With r2SCAN+rVV10, we obtain for the (201) surface of YSb3Se6 (space group P21/m) (remark: perhaps lowered by a distortion) a surface energy γ of 0.31 J/m^2.

With a photodiode's simulation (drift-diffusion, with HSE06's gap and AMSET on r2SCAN's bands), we obtain for orthorhombic BiCdSe2Br (space group Pnma) a photodetector bandwidth of 1.19 GHz, an efficiency-bandwidth product of 1.19 GHz, a saturation photocurrent per unit area of 173.4 A/cm² and a photodiode quantum efficiency (QE) at 355 nm of 100 %.